DFT results

We ran rev-vdW-DF2 on the reaction HCOOH* + F* → HCOO* + HF* on the Mo(111) surface (remark: this method missed its lab check) and found that its energy barrier measured from the isolated adsorbed reactants is 0.48 eV.
We ran r²SCAN+rVV10//rev-vdW-DF2 on the reaction Al(N(CH3)2)3* + TiF4* → Al(N(CH3)2)3F* + TiF3* on Al-terminated γ-TiAl(110) (remark: the same calculation in rev-vdW-DF2 missed its lab check; the slab's lower magnetic state isn't used) and found that its energy barrier measured from the isolated adsorbed reactants is 1.32 eV.
When cyclo[C(C)CCHCHCHCH]_ad + O_ad → cyclo[C(C)CCCHCHCH]_ad + OH_ad on the (10-15) surface of Ru is calculated with optB88-vdW//rev-vdW-DF2 (remark: the same calculation in rev-vdW-DF2 missed its lab check), the energy barrier measured from the isolated adsorbed reactants is 1.80 eV.
When the H2O(a) + Br(a) → HBr(a) + OH(a) step on a β-Mo2N(001) slab with both Mo and N in the terminating layer is calculated with optB88-vdW//rev-vdW-DF2 (remark: the same calculation in rev-vdW-DF2 missed its lab check; only an estimate, as no saddle converged; the top lies below the separated reactants or products), the energy barrier measured from the isolated adsorbed reactants is 1.36 eV.
When the reaction TaCl5* + AlI3* → AlClI3* + TaCl4* on Al-terminated Al3Ta(110) is calculated with optB88-vdW//rev-vdW-DF2 (remark: the same calculation in rev-vdW-DF2 missed its lab check; the path may rise further; a much lower path may exist; only an estimate, as no saddle converged; further bonds break past the saddle), the energy barrier measured from the isolated adsorbed reactants is 1.30 eV.
When the reaction AlH(CH3)2F* + RhF5* → Al(CH3)2F* + RhHF5* on the Al/Rh-terminated RhAl(110) surface is calculated with RPBE//rev-vdW-DF2 (remark: a pose with a barely broken bond is lower; only an estimate, as no saddle converged; further bonds break past the saddle; the top lies below the separated reactants or products), the energy barrier measured from the isolated adsorbed reactants is 1.02 eV.
We ran RPBE//rev-vdW-DF2 on the reaction Co(tmeda)Cl2* + Si* → Co(tmeda)Cl* + SiCl* on Co/Si-terminated CoSi(100) (tmeda: tetramethylethylenediamine) and found that its energy barrier measured from the isolated adsorbed reactants is 0.30 eV.
We ran rev-vdW-DF2 on the reaction NH3* + O* → NH2* + OH* on the Ir(111) surface (remark: this method missed its lab check) and found that its energy barrier measured from the isolated adsorbed reactants is 1.03 eV.
When the reaction Ru(EtCp)2* + H* → Ru(EtCp)* + EtCpH* on Ru/Si-terminated CsCl-type RuSi(110) (EtCpH: 1-ethylcyclopentadiene) is calculated with rev-vdW-DF2 (remark: this method missed its lab check; the path may rise further; only an estimate, as no saddle converged), the energy barrier measured from the isolated adsorbed reactants is 0.48 eV.
When the reaction Al(CH3)3* + IrF6* → Al(CH3)3F* + IrF5* on the Al/Ir-terminated IrAl(110) surface is calculated with rev-vdW-DF2 (remark: this method missed its lab check; a bond is so stretched that an adsorbate may be little more than its pieces; the surface itself rearranges; the barrier may be far too high, as the path may not begin at the reactant's lowest pose; only an estimate, as no saddle converged), the energy barrier measured from the isolated adsorbed reactants is 0.74 eV.
When the reaction Pt(MeCp)(CH3)3* + O* → Pt(MeCp)(CH2)(CH3)2* + OH* on Pt(111) is calculated with RPBE//rev-vdW-DF2, the energy barrier measured from the isolated adsorbed reactants is 1.09 eV.
We ran RPBE//rev-vdW-DF2 on the reaction SiH4* + Cl* → SiH3* + HCl* on Si-terminated IrSi(011) (axes b < a < c) and found that its energy barrier measured from the isolated adsorbed reactants is 1.39 eV.